With DFT (PBEsol), we obtain for P migration by the interstitial mechanism in zinc-blende GaAs (space group F-43m) (path: the lowest for long-range travel, charge -1) (remark: the same calculation in r2SCAN missed its lab check) a migration volume (positive if pressure raises the barrier) of 3.3 Å³, a slope of the migration barrier with tensile biaxial strain in the (001) plane (minimum over orientations) of -39 meV/%, a slope of the migration barrier with tensile biaxial strain in the (001) plane (maximum over orientations) of 30 meV/%, a slope of the migration barrier with tensile strain under uniaxial stress along [110] (minimum over orientations) of -36 meV/% and a slope of the migration barrier with tensile strain under uniaxial stress along [110] (maximum over orientations) of 65 meV/%. Calculations on the gas-phase dissociative electron attachment e⁻ + ZnEt(OMe) → ZnEt⁻ + OCH3 with ωB97M-V//ωB97X-D3(BJ) (remark: not checked against measurements) yield a thermochemical threshold energy at 0 K of 2.83 eV. With one-shot HSE06 on r2SCAN+rVV10 orbitals and geometries, we obtain for an m-Hf0.5Zr0.5O2 (110) slab in vacuum (P21/c, 8 cation layers) (Hf and Zr ordered on alternate planes, bare slab biaxially strained by +3%) (remark: not checked against measurements; the k-mesh can miss a band edge) an ionisation energy (mean of both faces) of 6.87 eV, an electron affinity (mean of both faces) of 1.61 eV and a calculated band gap (counting any surface states) of 5.26 eV. With rev-vdW-DF2//r2SCAN+rVV10, we obtain for the RuO4 molecule adsorbed on an amorphous Si2N2O surface bearing 1.7 NH2, 3.4 OH and 3.4 NH per square nanometer (0.85 intact molecules per nm²) (remark: not checked against measurements; the gap nearly closes, so it's sensitive to the cell and method; one small patch, and a learned potential made the glass; the surface is metastable, as it has a lower form; at best metastable, as a reacted form is lower in r2SCAN+rVV10) an adsorption energy (negative if bound) of -0.41 eV. With ωB97M-V without VV10//ωB97X-D3(BJ), we obtain for gaseous CH2ClI (name: chloroiodomethane) (remark: not checked against measurements) a mean static electronic polarizability of 9.39 Å³. With HSE06 ΔSCF on r2SCAN geometries, we obtain for a B–C defect pair (B_C–C_i) in 4H-CSi (4H polytype, charge -1, on the C site with 4 Si at 1.89 Å, atom: B with 1 C at 1.45 Å and 2 Si at 1.88 to 1.89 Å, part of the defect) (remark: such values missed their lab check, which had only other elements) a core-level B 1s binding-energy shift (relative to B on Si's site at charge -1) of -2.23 eV. Calculations on NaCl-type AlN with 6.25% Zn and 2.08% Mo substitution on the cation sublattice (fully relaxed, single Al44Zn3MoN48 SQS) with r2SCAN meta-GGA (remark: not checked against measurements) yield a lattice constant a of 4.067 Å. Calculations on the reaction [C4H9S]* + MoO2Cl2 → Cl* + [C4H9S]MoO2Cl at a full inhibitor layer of butanethiol (bound by BuSH → C4H9S* + H*; 0.8 per nm²) on bare amorphous HfO2 (1.19 nm² cell, gas at 10 Pa) with transition-state theory on optB88-vdW//r2SCAN+rVV10 (remark: not checked against measurements; an unconfirmed saddle; in the adsorbed product the ligand only bridges to the surface; one patch of a glass that a learned potential made; with estimated vibrations) yield a log10 of the net rate per site in s⁻¹, ignoring competing reactions (250 °C) of 0.6, a log10 of the net rate per site in s⁻¹, ignoring competing reactions (400 °C) of 3.5 and a log10 of the net rate per site in s⁻¹, ignoring competing reactions (550 °C) of 3.9. With scalar-relativistic LDA, we obtain for an isolated pair of neutral Sr and Mo atoms (lowest electronic state found, relative to the separate atoms) (remark: not checked against measurements) an interaction energy (0.8 Å apart) of 487.0 eV, an interaction energy (0.9 Å apart) of 307.0 eV, an interaction energy (1 Å apart) of 194.6 eV, an interaction energy (1.1 Å apart) of 123.6 eV, an interaction energy (1.2 Å apart) of 79.22 eV and an interaction energy (1.3 Å apart) of 51.15 eV. With PBEsol on r2SCAN+rVV10 geometries, we obtain for substitutional Mg on the Al site at the 180° domain wall lying in the (21-30) plane of wurtzite AlN (IDB* wall with kinks 2½ cells apart that move as it steps, under +4% biaxial strain transverse to the polar axis, one defect of charge -1 per 83 Å² of wall) (remark: not checked against measurements; uncorrected for its images' field, which can attract the wall) a barrier for the wall to step through the defect (easier direction) of 0.471 eV, a barrier for the wall to step through the defect (harder direction) of 0.475 eV, a highest overall climb for the wall to pass the defect (easier direction) of 0.706 eV and a highest overall climb for the wall to pass the defect (harder direction) of 0.758 eV. Calculations on α-PbO2-type TiO2 with 1 Be for Ti and 1 W for Ti in 8 formula units (lowest arrangement found, stress-free, space group P1) with r2SCAN+rVV10 (remark: not checked against measurements; the α-PbO2-type cell is partly reconstructed; the α-PbO2-type cell's phonons weren't tested) yield a shortest lattice constant of 4.525 Å, a middle lattice constant of 4.882 Å, a longest lattice constant of 5.546 Å, a volume per formula unit of 30.63 Å³ and a largest displacement from an ideal site of 1.30 Å. Calculations on gaseous B(OiPr)2⁺ (singlet, cation of: diisopropoxoboron) with ωB97X-D3(BJ) yield a B-O distance (center to ligand) of 1.258 Å and a O-B-O angle of 176 degrees. Calculations on the gas-phase ligand exchange CuI + AlCl3 → CuCl + AlCl2I with ωB97X-D3(BJ) yield a reaction entropy at 298 K and 1 bar of 9.6 J/(mol K) and a zero-point contribution to the reaction enthalpy of -0.8 kJ/mol. With r2SCAN meta-GGA, we obtain for an O atom (bonded to 1 Ga and 2 Zn; 1.65 Å from the defect) at interstitial H (charge +1; as a hydroxyl; nearest metals Zn at 2.4 Å, Zn at 2.4 Å, In at 2.6 Å, Zn at 2.8 Å and Zn at 2.9 Å) in amorphous In-Ga-Zn oxide (In:Ga:Zn = 3:1:1) (remark: not checked against measurements; a learned potential made the glass; without the cell's charged background, about 0.2 eV higher per unit of positive charge; with the core hole its sign may differ) an initial-state O 1s binding-energy shift (relative to its element's mean in the defect-free film) of 0.29 eV and an initial-state O 1s binding-energy shift (relative to the same atom without the defect) of 0.51 eV. With HSE06 on r2SCAN geometries, we obtain for an O atom (bonded to 2 In and 2 Zn at 1.97 to 2.24 Å) in amorphous InGaZnO4 (defect-free, quenched sample 1) (remark: such values missed their lab check; a learned potential made the glass) a quadrupole coupling C_Q of ¹⁷O of -3.53 MHz. Calculations on PCl3 on Si(100)-(2×1) with each dimer atom capped by a single H (coverage 0.85 per nm², reacted: split into PCl2 (on Si) and Cl (on Si), 1 P-Cl bond opened) with r2SCAN+rVV10 (remark: not checked against measurements; other products may be lower) yield a reactive adsorption energy from the gas (negative if exothermic) of -0.98 eV.